Simulation summary

ordered Sn0.25Si0.25Ge0.5 (#164); r2SCAN meta-GGA; volume: 25 Å³ per atom
WAl5 (P6322), Cr substituting for W, 1 in 6; LAK (remark: doubtful: it includes the strain energy of another functional's geometry); substitution energy: 0.9 eV
Al6 Ga2 N7 P1 (#156), lead incorporated on the aluminum sublattice (Pb(Al)) (site 6 of 6), 1 out of 18; DFT (PBEsol); density of states within about 0.4 eV of the Fermi level: 0.055 states/eV per atom
Ag2 Bi1 Sn1 Te4 (#10), silicon incorporated on the bismuth sublattice (Si(Bi)), 1 out of 4; HSE06 hybrid DFT; substitution energy: 1.1 eV
Ag1 Cu3 Hf3 In4 Mg4 Zr1 (#160); r2SCAN meta-GGA; density: 8.059 g/cm³; mean distance to the nearest neighbour: 2.872 Å; lattice constant a: 9.525 Å; lattice constant c: 11.66 Å; mean distance from Hf to its 14 nearest neighbours: 3.101 Å; mean distance from Zr to its 14 nearest neighbours: 3.135 Å
Co1 Pt7 (#225), copper incorporated on the cobalt sublattice (Cu(Co)), 1 out of 4; HSEsol (remark: doubtful); net spin moment of the cell: 18.89 μB
Sc4Rh2CoPd (R-3m), (10-10) surface, 3.9 Å film; r2SCAN meta-GGA; density of states within about 0.2 eV of the Fermi level: 0.706 states/eV per atom
LaAg5F8 (I-4m2); vdW-DF2; calculated widest gap near the Fermi level: 0.903 eV; calculated gap between filled and empty levels: 0.903 eV
B3 Co6 Ge2 Hf3 Si1 (#42); PET-OMat-S (machine-learned potential); bulk modulus: 200 GPa
B4 Cr1 Fe1 Nb4 (#83); r2SCAN meta-GGA; bulk modulus: 257 GPa
Al3 Mn2 Si2 (#8); r2SCAN meta-GGA; net moment: 0.0 μB per atom
Ca2AsI (P3m1), Sn substituting for As, 11.1% Sn; mBJ; net spin moment of the cell: 1 μB; largest spin moment on one atom: 0.435 μB
ordered In0.375Ga0.5Al0.125Sb (#6), neutral gallium-on-indium antisite defect (Ga(In)) (site 2 of 3), 32-atom supercell, referenced to the pure elements; DFT (PBEsol); defect formation energy: -0.1 eV
AuCu2In4 (C2/m); HSE06 hybrid DFT; calculated band gap: 0.0 eV
MgHf2C (R-3m), B substituting for C, 1 in 13; r2SCAN+SOC (remark: doubtful: it includes the strain energy of another functional's geometry); substitution energy: 1.0 eV
ordered In0.75Al0.25As0.25Sb0.75 (#156), neutral indium-on-antimony antisite defect (In(Sb)) (site 3 of 3), supercell size: 32 atoms; r2SCAN+SOC; density of states within about 0.4 eV of the Fermi level: 0.136 states/eV per atom